Simulation summary

formula & space group & case & theory & remark & result \\
\hline
Ta5N6 & P63/mcm & Mn on Ta's site, the lowest of the inequivalent sites & PBEsol on r2SCAN geometries & not checked against measurements; a structure wasn't relaxed in its final electronic state; the lone guest isn't fully relaxed & Mn impurity formation energy, referenced to bulk Mn and bulk Ta 1.46 eV \\
Ir-Al compound IrAl & Pm-3m & He trapped at a vacancy of Ir, He next to 8 Al and 6 Ir & PBEsol on rescaled r2SCAN geometries & not checked against measurements; the real crystal is probably full of vacancies, unlike this ideal one & ZPE-uncorrected E$_{bind}$(He_i–vacancy) with attraction taken as positive 4.25 eV; energy released when the vacancy captures an interstitial He atom (positive if exothermic, with r²SCAN zero-point correction) 4.28 eV \\
clean Mo(110) & - & one impact of a neutral 75 eV Ar atom, incident along the normal, aimed at a point 0.1 Å from the highest Mo atom, on a line that passes 0.10 Å from Mo at the top and 1.47 Å from Mo 2.1 Å below the top, slab at 0 K & PBEsol on r2SCAN geometries & not checked against measurements; a longer run might end differently; not converged with the k-mesh; one trajectory, not a mean & post-impact energy of the relaxed slab and all species leaving it, kinetic energy excluded, with respect to the original slab and the isolated projectile 3.06 eV \\
amorphous multicomponent oxide with In, Ga and Zn cations in a mole ratio of 2:1:1 & - & O atom (neighbours Ga at 1.88 Å (which has 4 O), Ga at 2.01 Å (4 O), Zn at 2.07 Å (4 O), In at 2.24 Å (5 O); 2.52 Å from the defect) at an O vacancy (charge +2; the missing O was bonded to 2 Ga and 1 Zn; nearest metals Ga at 1.8 Å, Zn at 1.9 Å, Ga at 2.7 Å, Ga at 2.7 Å and Ga at 3.4 Å), 1 eV broadening, energy scale calibrated to ZnO's measured peak & r2SCAN with half a core hole & such values missed their lab check; a learned potential made the glass & oxygen K-edge XAS onset (0.25 Mb cross-section threshold) 532.80 eV; spectral centroid E$_{c}$ of the oxygen K-edge absorption in the range 528 to 548 eV 538.55 eV; O K-edge XANES peak energy (peak 1 of 2) 535.3 eV; energy of the 2nd of 2 peaks in the O K-edge XANES 537.0 eV \\
monoclinic HfO$_{2}$ & - & H-Sn pair (H$_{i}$–Sn$_{Hf}$), net spin 0 μB at charge -1 and 1 μB at charge -2, in a metastable form at charge -1 & HSE & one charge is never the lowest (negative U); the pair isn't bound at some charges; from an extrapolated curve; such barriers missed their lab check, and real ones can be far lower & classical barrier for electron capture at charge state -1 (configuration-coordinate diagram) 0.03 eV; non-radiative electron-capture barrier by Marcus theory, starting from charge state -1 0.04 eV \\
amorphous In-Ga oxide (In:Ga = 2:1) & - & O atom (bonded to 1 In and 2 Ga; 3.38 Å from the defect) at an O vacancy (charge +2; the missing O was bonded to 3 In and 1 Ga; nearest metals Ga at 1.8 Å, In at 2.1 Å, In at 2.1 Å, In at 2.6 Å and Ga at 3.8 Å) & HSE06 on r2SCAN geometries & such values missed their lab check; a learned potential made the glass; includes a lasting rearrangement of the glass & C_Q (e²qQ/h) of ¹⁷O 5.46 MHz \\
amorphous In-Ga-Zn oxide (In:Ga:Zn = 3:2:1) & - & In atom (with a share of the trapped electrons; neighbours O at 2.25, 2.30, 2.31, 2.34 and 2.44 Å; nearest metal In at 3.09 Å; 3.0 Å from the defect) at interstitial H (charge -1; as a hydroxyl; nearest metals Ga at 2.5 Å, In at 2.7 Å, In at 2.9 Å, In at 2.9 Å and In at 3.0 Å) & HSE06 ΔSCF on r2SCAN geometries & not checked against measurements; a learned potential made the glass; it may ionize in a larger cell; metals trap two of the electrons, and in HSE06 such forms are almost never as stable as charge +1; includes a lasting rearrangement of the glass; without the cell's charged background, about 0.2 eV higher per unit of positive charge & ΔE$_{B}$(In 3d) with respect to the pristine-film In average -0.33 eV \\
Zr-O bond-breaking reaction in aqueous etching of Zr silicate by the F⁻ ion (cluster model ZrF$_{3}$-OSi(OH)$_{3}$) & - & 3 further explicit waters, etchant at 1 mol/L, a path on which the metal first binds the new group & ωB97M-V/SMD//B3LYP-D4 & this method missed its lab check; the change with temperature is unreliable; rough, as its top isn't a saddle; the metal has fewer neighbors than in many solids, so may react far more easily than its film; the metal may hold too few waters; ωB97M-V's barriers on metals are below measured ones; forms with a further bridge, which can be much lower, were left out & Δ‡G at 80 °C (greatest increase from the reactants or any preceding local minimum) 52.7 kJ/mol; log10 of the reaction rate per bond in 1/s from the Eyring equation at 80 °C with 1 M etchant 5.1 \\